| Crystal | Symmetry | Case | Method | Remark | Surface energy per unit area [J/m^2] |
|---|---|---|---|---|---|
| K2MgGeS4 | I-42m | (100) surface, 11.4 Å film | PBEsol | - | 0.26 |
| Ti2Ru3Ga | P4/mmm, tetragonal | (101) face, slab thickness = 11.5 Å | HSE06 | doubtful: it includes the strain energy of another functional's geometry | 2.99 |